AgAuSnO<sub>2</sub> in C2/c by PBEsol -> enthalpy of formation -0.57 eV/atom
MgBeZn2S4 in R3m by PET-OMat-S (machine-learned potential) -> elastic constant C<sub>44</sub> 26.31 GPa, ν<sub>VRH</sub> 0.300, polycrystalline P-wave velocity 5.938 km s⁻¹, polycrystalline transverse sound velocity 3.174 km s⁻¹, elastic Debye temperature θ<sub>D</sub> 392.5 K
ordered Cs<sub>0.5</sub>Rb<sub>0.5</sub>Te<sub>0.5</sub>Se<sub>0.5</sub> in P3m1 by r2SCAN -> hole eff. mass (directional harmonic avg.) 1.858 m_0
K<sub>2</sub>ThSnS<sub>4</sub> in P2/m by r2SCAN -> wavenumber of the lowest-lying optical phonon at the Brillouin zone centre (negative if imaginary) 20.73 cm⁻¹, relative permittivity ε<sub>r</sub> (electronic contribution, averaged over directions) 5.447, long-wavelength index of refraction (isotropic average) 2.334